Q: What does r2SCAN meta-GGA give for Sr3Al2Si4 [C2/m]?
A: The states at the Fermi level is 0.36 per eV per atom.

Q: What does r2SCAN meta-GGA give for Sc2MgAg2Au2In [P-4m2]?
A: The states at the Fermi level is 0.46 per eV per atom.

Q: What does r2SCAN meta-GGA give for Si4 W3 Zr2 [#62]?
A: The states at the Fermi level is 0.47 per eV per atom.

Task: estimate the r2SCAN meta-GGA result for Ca11Pd4Ag9 [Cmmm].
Answer: states at the Fermi level 0.39 per eV per atom